| Crystal | Symmetry | System | Theory | Remark | Result |
|---|---|---|---|---|---|
| niobium atom replacing tungsten in a free-standing 2H-WTe$_{2}$ monolayer | - | - | r2SCAN+rVV10 | depends on the cell's size; such values missed their lab check | charge-state transition level (0/−1) referenced to the VBM 0.36 eV; charge-state transition level (0/−1) under the CBM 0.82 eV; (0/-1) transition level referenced to vacuum -4.52 eV |
| Te-I | - | Al at an interstitial site | r2SCAN+rVV10 with HSE06 band edges | an unsure finite-size correction; a lower state may be missing; spin-orbit coupling matters here, and is left out; this method missed its lab check | charge-state transition level (+1/0) referenced to the VBM 0.47 eV; charge-state transition level (+1/0) under the CBM 0.14 eV |
| cubic AlSb (aluminum antimonide) | No. 216 | O at the Sb position | DD-RSH-CAM | spin-orbit coupling matters here, and is left out; this method missed its lab check | charge-state transition level (+1/−1) referenced to the VBM 0.70 eV; charge-state transition level (+1/−1) under the CBM 1.09 eV |
| wurtzite GaN | P63mc | Mn on Ga's site next to a vacancy of Ga, net spin 3 μB at charge -2 and 4 μB at charge -3 | DD-r2SCAN | - | charge-state transition level (−2/−3) referenced to the VBM 2.45 eV; charge-state transition level (−2/−3) under the CBM 1.24 eV |
| interstitial Te inside the layer in free-standing monolayer 2H-MoTe2 | - | - | HSE06 | the same atoms are lower as another defect; such values missed their lab check | charge-state transition level (+1/0) referenced to the VBM 0.40 eV; charge-state transition level (+1/0) under the CBM 1.17 eV; (+1/0) transition level referenced to vacuum -4.82 eV; charge-state transition level (0/−1) referenced to the VBM 1.26 eV; charge-state transition level (0/−1) under the CBM 0.31 eV; (0/-1) transition level referenced to vacuum -3.96 eV |
| cubic BN | - | C–O complex ($\mathrm{C_{N}}$–$\mathrm{O_{N}}$), lowest formation energy configuration for each q | r2SCAN | one charge would lose its carrier to a band; not checked against measurements | charge-state transition level (+1/0) referenced to the VBM -0.10 eV; pressure coefficient of ε(+1/0) − E$_{V}$ -1 meV/GPa; pressure coefficient of the depth of the (+1/0) charge transition level below the conduction band edge 4 meV/GPa |
| substitutional P on one Se site with an adjacent Se vacancy on the opposite side of free-standing monolayer 2H-WSe$_{2}$ | - | - | r2SCAN+rVV10 | such values missed their lab check | charge-state transition level (+1/0) referenced to the VBM 0.02 eV; charge-state transition level (+1/0) under the CBM 1.68 eV; (+1/0) transition level referenced to vacuum -5.32 eV; charge-state transition level (0/−1) referenced to the VBM 0.69 eV; charge-state transition level (0/−1) under the CBM 1.02 eV; (0/-1) transition level referenced to vacuum -4.66 eV |
| beta-N$_{4}$Si$_{3}$ | - | Mg–vacancy complex ($\mathrm{Mg_{Si}}$–$\mathrm{V_{N}}$), nitrogen site having 3 silicon neighbours, mean distance 1.74 Å, excess of spin-up over spin-down worth 1 μB at charge -2 and 0 μB at charge -3 | HISS | the pair isn't bound at some charges; this method missed its lab check | charge-state transition level (−2/−3) referenced to the VBM 5.49 eV; charge-state transition level (−2/−3) under the CBM 1.13 eV |
| tetragonal O$_{4}$SiZr | No. 141 | oxygen divacancy ($\mathrm{V_{O}}$–$\mathrm{V_{O}}$), lowest formation energy configuration for each q | DD-r2SCAN | its two charges lie on unlike sites or axes; not checked against measurements | charge-state transition level (+4/+1) referenced to the VBM 4.05 eV; pressure coefficient of ε(+4/+1) − E$_{V}$ -17 meV/GPa; pressure coefficient of the depth of the (+4/+1) charge transition level below the conduction band edge 43 meV/GPa |
| alpha-quartz SiO2 | P3221 | vacancy of Si, net spin 1 μB at charge -3 and 0 μB at charge -4, in a metastable form at charge -4 | DD-r2SCAN | an unsure charge correction | charge-state transition level (−3/−4) referenced to the VBM 7.03 eV; charge-state transition level (−3/−4) under the CBM 3.55 eV |
| cubic diamond (C) | - | substitutional Pt dopant | HSE06 | spin-orbit coupling matters here, and is left out; less sure for a partly filled d or f shell; the host's gap may be too narrow | charge-state transition level (+2/+1) referenced to the VBM 1.22 eV; charge-state transition level (+2/+1) under the CBM 4.08 eV; charge-state transition level (+1/0) referenced to the VBM 2.44 eV; charge-state transition level (+1/0) under the CBM 2.86 eV |
| sellaite (F$_{2}$Mg) | - | C at an interstitial site | r2SCAN with HSE06 band edges | a lower state may be missing; the guest may have taken a host atom's site; an unsure finite-size correction; the host's gap may be too narrow | charge-state transition level (−1/−3) referenced to the VBM 8.95 eV; charge-state transition level (−1/−3) under the CBM 0.52 eV |